Task: estimate the GGA-PBEsol result for a Li(Ti) center in dititanium carbide [#141] (sublattice concentration 1/16).
Answer: substitution energy 2.68 eV

Q: What does rSCAN give for Nb3Se [Pm-3n] (remark: doubtful: it includes the strain energy of another functional's geometry)?
A: The formation energy is -0.25 eV/atom.

Q: What does HSE give for a S(N) center (site 1 of 3) in ScYN2 [#5] (sublattice concentration 1/24)?
A: The substitution energy is 0.14 eV.

Task: estimate the r2SCAN+rVV10+SOC result for RuPd2O6 [P-31m].
Answer: density of states within about 0.4 eV of the Fermi level 0.366 states/eV per atom, largest spin moment on one atom 1.475 μB and largest orbital moment on one atom, in size 0.071 μB